Calculated properties

According to DD-r2SCAN, O incorporated on the F sublattice (O_{F}) in calcium difluoride (Fm-3m, No. 225) (total magnetic moment 0 μB for q = +1 and 1 μB for q = 0) (remark: a lower electronic state was found; one vibration describes it poorly; such values missed their lab check) has a Huang Rhys factor (charge +1, from the geometry of charge 0) of 53, an effective phonon energy (charge +1, along the +1/0 configuration coordinate) of 78 meV, a Huang Rhys factor (charge 0, from the geometry of charge +1) of 200, an effective phonon energy (charge 0, along the +1/0 configuration coordinate) of 32 meV and an emission width at 0 K (electron capture at charge +1) of 1.47 eV. According to PBEsol on HSE06 geometries, Tc incorporated on the Mg sublattice (Tc_{Mg}) in magnesia (charge 0, spin 1/2, about D4h symmetry, nucleus: Tc with 6 O at 2.15 to 2.21 Å, part of the defect and with the most spin) (remark: not checked against measurements) has a quadrupole coupling eQVzz/h of ⁹⁹Tc of 45.2 MHz. At the PBEsol on r2SCAN geometries level, one impact of a neutral 50 eV Ar atom on (0001) surface of α-quartz SiO2 with 9.7 geminal silanols per nm², after 6.3 OH/nm² have been substituted by Cl (along the normal, straight-in line passing 1.52 Å from Cl (z = +0.7 Å) and 1.33 Å from O (z = −2.2 Å), z from the top, slab at 0 K) (remark: not checked against measurements; one trajectory, not a mean) shows a lasting energy change (of the relaxed slab holding the Ar and whatever left it, at rest, over the untouched slab and the free projectile) of 3.48 eV. According to DFT-r2SCAN, an O atom (bonded to 3 Ga; 3.46 Å from the defect) at interstitial H (charge -1; as a hydroxyl; nearest metals Ga at 2.2 Å, Ga at 2.3 Å, Ga at 2.3 Å, Ga at 2.6 Å and Ga at 2.7 Å) in a-InGaO (In:Ga = 1:5) (remark: not checked against measurements; a learned potential made the glass; metals trap two of the electrons, and in HSE06 such forms are almost never as stable as charge +1; includes a lasting rearrangement of the glass; without the cell's charged background, about 0.2 eV higher per unit of positive charge; with the core hole its sign may differ) has an initial-state O 1s binding-energy shift (relative to its element's mean in the defect-free film) of -0.46 eV and an initial-state O 1s binding-energy shift (relative to the same atom without the defect) of -0.28 eV.